DFT results

Ru interface diffusion at the Rh(111) ∥ TaN(0001) CSL interface (WC-type TaN, Ta termination), coincidence-site match of 16:13 surface cells, θ = 13.9°, TaN strain 1.5%, 1.5% | GGA-PBEsol (remark: the same calculation in r2SCAN missed its lab check; an idealized interface; not relaxed in its magnetic state) | E_seg relative to the most stable bulk Rh site (negative = bound): 0.06 eV
Y diffusion along the coincidence interface of Rh(111) with Ti-terminated TiN(111), matched at 16:13 surface cells, rotated by 13.9°, TiN strained by -0.4% and -0.4% | GGA-PBEsol (remark: the same calculation in r2SCAN missed its lab check; an idealized interface) | E_seg relative to the most stable bulk Rh site (negative = bound): -0.29 eV